DFT-r2SCAN run on AlNi in Pm-3m, no. 221, fully relaxed (110)[001] shear deformation finished: d(Ni–Al) of the most stretched bond at shear strain γ = 0% = 2.477 Å, d(Ni–Al) of the most stretched bond at shear strain γ = 1.4% = 2.494 Å, d(Ni–Al) of the most stretched bond at shear strain γ = 3.5% = 2.521 Å, d(Ni–Al) of the most stretched bond at shear strain γ = 7% = 2.571 Å, d(Ni–Al) of the most stretched bond at shear strain γ = 10.5% = 2.625 Å, d(Ni–Al) of the most stretched bond at shear strain γ = 14% = 2.682 Å